Calculated properties

trigonal Sn3STe2 (space group P-3m1), +2% uniaxial strain along [0001]; SevenNet-0 (machine-learned potential); lowest Γ-point phonon frequency excluding acoustic modes (imaginary reported as negative): -64.15 1/cm
cubic WAl2 (space group Fm-3m); SevenNet-l3i5 (machine-learned potential); enthalpy of formation: 0.79 eV per atom
monoclinic SnSi11 (space group Cm); DFT (PBE); enthalpy of formation: 0.05 eV per atom
SnO2 (space group P3221); DFT (r2SCAN); CBM effective mass: 0.37 m0 [measured: SnO2 (rutile, P42/mnm): electron mass 0.24 m_e]
monoclinic Ru5Cu2Al3 (space group P2/m), at 15 GPa; PW91; average DOS within approximately ±0.2 eV of the Fermi level: 0.997 states/eV per atom
tetragonal Sr2TiRuO6 (space group P4/mmm); DFT (r2SCAN); average DOS within approximately ±0.2 eV of the Fermi level: 0.340 states/eV per atom
tetragonal Ba2CuTlO5 (space group P4/mmm); DFT (PBE) (remark: doubtful); average DOS within approximately ±0.2 eV of the Fermi level: 0.657 states/eV per atom
tetragonal K4SrSe2F2 (space group P4/mmm), +1.2% uniaxial strain along [001]; PBE0@PBE; computed minimum direct band gap: 2.965 eV
monoclinic Fe3Co3Pd2Ni4 (space group Cm), +3.6% uniaxial strain along [100]; DFT (PBEsol); magnetization M: 1.36 Bohr magnetons per atom
monoclinic Nb3WC2 (space group Cm), +0.5% uniaxial strain along [001]; DFT (PBEsol); average DOS within approximately ±0.2 eV of the Fermi level: 0.387 states/eV per atom; E_strain: 0.362 meV/atom; uniaxial stress (+ tensile, − compressive): 1.939 GPa
MnFe3N (space group Pm-3m), -1% uniaxial strain along [110]; PET-OMat-S (machine-learned potential); E_strain: 0.455 meV/atom; uniaxial stress (+ tensile, − compressive): -1.398 GPa
Sr2ZrTiO6 (space group I4/m), -3% biaxial strain in the (110) plane; DFT (PBEsol); atomic volume: 12.2 A^3/atom
WSe3 (space group P4/ncc); PBE0; computed minimum direct band gap: 1.444 eV
cubic Rb3Bi (space group Fm-3m), at 2 GPa; DFT (r2SCAN); CBM effective mass: 0.13 m0
rhombohedral ReCu2Cl6 (space group R-3); DFT (PBEsol) (remark: not the ground state); hole eff. mass (directional harmonic avg.): 1.732 m0; maximum local spin moment: 2.280 Bohr magnetons
tetragonal Ge2SiN4 (space group I-42d), +1% biaxial strain in the (001) plane; DFT (PBEsol) (remark: doubtful); hole eff. mass (directional harmonic avg.): 1.452 m0